At the HISS level, an O vacancy near the interface of amorphous La2O3 on amorphous SiO2 (0.3 Å into the amorphous SiO2 from interface 1, at a site bonded to 2 La + 1 Si) (remark: one site in one model; a metastable level in HSE06; not converged with the cell's size; the same calculation in HSE06 missed its lab check) shows a transition level above valence band of amorphous La2O3 (+2/+1) of 3.18 eV.